Computed values

[hybrid DFT (HSE06)] Dy₂O₃ (Ia3̄), H substituting for O (H_O) (remark: further charges may be stable; 4f levels left out): (+1/-1) CTL above the VBM = 4.90 eV, (+1/-1) CTL below the CBM = 0.59 eV
[r2SCAN+rVV10 with HSE06 band edges] C₁₅H₁₀CdO₆ (P2/c), H vacancy defect (Vac_H), Wyckoff position 4g (0.47, 0.07, 0.1): ZPL energy for electron capture by the +1 charge state = 3.13 eV, Franck–Condon shift for electron capture at charge +1 = 1.00 eV, average phonon energy ⟨ħω⟩ for electron trapping at a defect of charge +1 = 117 meV, classical barrier for nonradiative electron capture in the +1 charge state = 1.13 eV, luminescence peak if a centre of charge +1 captures an electron radiatively = 2.12 eV, luminescence band width at 300 K for capture of an electron by the defect with charge +1 = 0.81 eV
[DD-RSH-CAM] BeMgP₄Si₂ (I4̄), Mg vacancy defect (Vac_Mg) (remark: further charges may be stable): (0/-1) CTL above the VBM = 0.81 eV, (0/-1) CTL below the CBM = 1.28 eV, (-1/-2) CTL above the VBM = 1.30 eV, (-1/-2) CTL below the CBM = 0.79 eV
[PBE0] monoclinic HfO2 (P21/c), Mg on Hf's site next to Sr on Hf's site (remark: the host may rearrange around Mg_Hf–Sr_Hf(-2); Mg_Hf–Sr_Hf(-4) may not be converged): (-2/-4) CTL above the VBM = 2.68 eV
[r2SCAN with HSE06 band edges] BeCdS₂ (I4̄2d), Cd vacancy defect (Vac_Cd), growth conditions giving the lowest defect formation energy (remark: further charges may be stable): formation energy with the Fermi level at midgap = 1.09 eV
[r2SCAN+U] F₆MnPt (R3̄), (101̄1)-oriented surface, half a plane of Mn termination above F: μ_loc (topmost Mn atoms) = 4.07 Bohr magnetons
[DFT (r2SCAN)] CuMgO₄V (Cmcm), (010)-oriented surface, 2 O termination above Cu, from the bulk band edges: E_vac − E_CBM = 4.46 eV
[r2SCAN+U] CoNb₂O₂₁P₆ (P2₁/c), (010)-oriented surface, O termination above O, half a plane of O and O: outward shift δz of outer O atoms with respect to mid-slab = 0.16 Å
[r2SCAN with HSE06 band edges] AgLa₂OP₂ (C2/m), N substituting for O (N_O), growth conditions giving the lowest defect formation energy: defect formation energy at the valence band maximum (q = 0) = 1.28 eV, defect formation energy at the valence band maximum (q = -1) = 1.29 eV
[r2SCAN with HSE06 band edges] 4H-SiC (P63mc), La on Si's site, site 2a at 0 0 0, in the growth that favours it most: formation energy with the Fermi level at midgap = 6.01 eV
[DFT (r2SCAN)] Ce₂CrN₃ (Immm), (001)-oriented surface, N termination above Ce: μ_loc (topmost Cr atoms) = 2.05 Bohr magnetons
[r2SCAN+rVV10] MoₓTa₁₋ₓSe₂ (x = 0.25) (P6₃/mmc), random alloy: mean nearest-neighbour Mo–Se distance = 2.56 Å, mean nearest-neighbour Ta–Se distance = 2.59 Å
[DFT (r2SCAN)] Ba2MnZn2As2O2 (I4/mmm), (103) surface, ending in MnO over Ba and, on the other side, ending in Ba over Zn: surface energy averaged over both terminations = 0.70 J/m^2, average of the principal surface stresses (mean of both faces, tension positive) = 1.0 N/m
[r2SCAN with HSE06 band edges] luzonite-type In₀.₂₅Ga₀.₇₅P, O substituting for P (O_P), growth conditions giving the lowest defect formation energy: formation energy with the Fermi level at midgap = 2.03 eV
[r2SCAN+rVV10 with HSE06 band edges] Ge2Sb2Se5 (P-3m1), Sb vacancy, in the growth that favours it most (remark: Its formation energy is below zero at every Fermi level, so either the crystal takes up this defect in bulk, or a competing phase that would limit it isn't listed): defect formation energy at the valence band maximum (q = 0) = -0.37 eV, defect formation energy at the valence band maximum (q = -1) = -0.37 eV, defect formation energy at the valence band maximum (q = -2) = -0.37 eV, defect formation energy at the valence band maximum (q = -3) = -0.36 eV
[hybrid DFT (HSE06)] orthorhombic CaF₃K (Pnma), F self-interstitial (Fᵢ): (+1/0) CTL above the VBM = 0.63 eV, (+1/0) CTL below the CBM = 8.34 eV, (0/-1) CTL above the VBM = 2.47 eV, (0/-1) CTL below the CBM = 6.49 eV